Simulation summary

crystal, symmetry, method, remark, formation energy referenced to the P63mc phases of NaAlPH and NaGaPH [meV atom⁻¹]
ordered NaAl₀.₂₅Ga₀.₇₅PH, Cm, PBEsol+D3, doubtful: it includes the strain energy of another functional's geometry, 0.856
Na2AlGaP2H2, Cm, PBEsol+D3, doubtful: it includes the strain energy of another functional's geometry, 1.607